{"compound": "a-InGaZnO4 cooled at a rate of 3 × 10¹² K/s", "system": "O atom (neighbours Ga at 1.86 Å (which has 3 O), Zn at 1.95 Å (4 O), Zn at 2.09 Å (5 O), In at 2.27 Å (6 O); 3.51 Å from the defect) at an O vacancy holding one H (charge 0; as H on metal; the missing O was bonded to 1 In, 1 Ga and 1 Zn; nearest metals Ga at 2.0 Å, In at 2.0 Å, Zn at 2.1 Å, Zn at 2.8 Å and Ga at 3.0 Å)", "method": "r2SCAN", "remark": "not checked against measurements; a learned potential made the glass; it may ionize in a larger cell; this form is never the stable one in HSE06", "isotropic ¹⁷O hyperfine coupling [MHz]": -44.8, "principal ¹⁷O hyperfine value (smallest in size) [MHz]": -37.4, "principal ¹⁷O hyperfine value (middle in size) [MHz]": -37.6, "principal ¹⁷O hyperfine value (largest in size) [MHz]": -59.6}